First-principles data

- In3GaAl2Sb6 (space group Cm), Cm ordered phase, 50% dissimilar pairs: evGW0@r2SCAN theoretical electronic band gap 0.78 eV
- Sr2AsI (space group R-3m): r2SCAN meta-GGA theoretical electronic band gap 1.84 eV
- C7H10N2O2 (space group P-1), at 2 GPa: DD-r2SCANH theoretical electronic band gap 7.75 eV
- NbAl2 (space group P6_422): rev-vdW-DF2 theoretical electronic band gap 0.00 eV
- GeBr3 (space group R-3): GW (G0W0 from r2SCAN) theoretical electronic band gap 5.42 eV
- CuCo2CrO4 (space group C2/m), (001) in-plane biaxial strain of +1.6%: r2SCAN meta-GGA theoretical electronic band gap 0.00 eV
- Au8Zn2Tl (space group C2/m): HISS theoretical electronic band gap 0.00 eV
- Hg2CdTe3 (space group P-3m1): BEEF-vdW theoretical electronic band gap 0.00 eV
- InAl2GaSb3As (space group Pm), +2% biaxial strain in the (001) plane: r2SCAN+D3(BJ) (remark: doubtful: the gap is so narrow that the bands may be crossed or inverted) theoretical electronic band gap 0.05 eV
- NiCo2HfO6 (space group R3): AM05 theoretical electronic band gap 0.22 eV
- Cs2NiBrCl5 (space group I4mm), (001) in-plane biaxial strain of +1.2%: rSCAN theoretical electronic band gap 0.76 eV
- NbAg3 (space group P4/nmm), -1% uniaxial deformation along [001]: DFT (PBEsol) theoretical electronic band gap 0.00 eV